formula & system & method & remark & result \\
\hline
otherwise adsorbate-free Si(001)-2×1 at −1.5% in-plane strain & reaction SiH2Cl* → SiH2* + Cl* (decomposition of an adsorbed fragment; the group's Cl moves to a surface Si atom that is three or more bonds from its site, and its Si atom bonds to a surface Si atom that is two bonds from its site) at the two atoms of one dimer (Si-SiH2Cl and Si-Cl), 2.29 nm² supercell & transition-state theory on HSE06-D3(BJ)//r2SCAN+rVV10 & r2SCAN+rVV10 missed its lab check on barriers; a state with two lone dangling bonds may have a lower, spin-polarized form & log10 of the rate constant of crossing the barrier in s⁻¹ (400 °C) 7.6; log10 of the rate constant of crossing the barrier in s⁻¹ (600 °C) 8.5; log10 of the rate constant of crossing the barrier in s⁻¹ (800 °C) 9.1; log10 of the rate constant of crossing the barrier in s⁻¹ (1000 °C) 9.6 \\
missing O atom near the interface of amorphous ZrO2 with amorphous SiO2 & 5.4 Å into the amorphous SiO2 from interface 1, total charge 0, reaction: Si-Si + H2 → Si-H + H-Si & HISS & one path at one site in one model; may include a change elsewhere in the stack; not checked against measurements & forward barrier 2.64 eV; reverse barrier 2.72 eV; reaction energy (final less initial state) -0.08 eV \\
Mo(110) with half a monolayer of O adsorbed at three-fold hollows in a (2×1) pattern & N atom (bonded to 2 H and C, and to Mo of the surface) of intact adsorbed BuNH2, coverage = 0.89/nm2 & PBEsol ΔSCF on r2SCAN+rVV10 geometries & not checked against measurements & core-level N 1s binding-energy shift (relative to N bonded to 2 H and C in gaseous BuNH2, after adding the adsorbate-free surface's work function) 0.23 eV \\
freestanding Hf0.5Zr0.5O2 membrane with (100) faces and 6 cation layers, derived from the polar oIII polymorph (Pca2_1) & polar c axis, alternating Hf/Zr planes, 1 × (O → 2 F) per 26 Å² surface cell on each side & one-shot HSE06 on r2SCAN+rVV10 orbitals and geometries & not checked against measurements; the k-mesh can miss a band edge & electron affinity (from the bulk band edge, polarization's positive face) 3.16 eV; electron affinity (from the bulk band edge, polarization's negative face) 3.36 eV \\
gas-phase dissociative ionization e⁻ + InMe(OH)2 → InMe(OH) + OH⁺ + 2 e⁻ & - & B2GP-PLYP-D3(BJ)//ωB97X-D3(BJ) & not checked against measurements & thermochemical threshold energy at 0 K 16.64 eV \\
W atom adsorbed on the (110) surface of bcc W & larger 126-site slab cell, bulk-terminated surface & r²SCAN & this method missed its lab check & migration barrier (along [001]) 0.93 eV; migration barrier (across [001]) 0.93 eV \\
N-incorporated SiO2 on 4H-SiC(11-20) & C atom (bonded to 3 Si at 1.78 to 1.79 Å; 0.0 Å from the defect's centre; 0.7 Å into the 4H-SiC from the interface) at a C dangling bond (backed by three Si) (charge -1; 0.7 Å into the 4H-SiC from the interface) in a stack & HSE06 ΔSCF & atoms' shifts narrowly missed their lab check; one small model of the interface & core-level C 1s binding-energy shift (relative to the mean line inside the 4H-SiC without the defect) -2.07 eV \\
amorphous InGaZnO4 with a surface OH density of 6.9 nm⁻² & surface O atom (bonded to H and 2 Ga; 1.8 Å below the adsorbate-free surface's top heavy atom) beside reacted F2 (split into F (on Ga and Zn) and F (on Ga)), coverage = 0.86/nm2 & HSE06 ΔSCF on r2SCAN+rVV10 geometries & its lab check passed, but had no case like this; one small patch, and a learned potential made the glass; the surface is metastable, as it has a lower form; other products may be lower & core-level O 1s binding energy (from the vacuum level of the adsorbate-free surface, calibrated to one measured line) 536.22 eV; core-level O 1s binding-energy shift (relative to the substrate's own line) 1.69 eV \\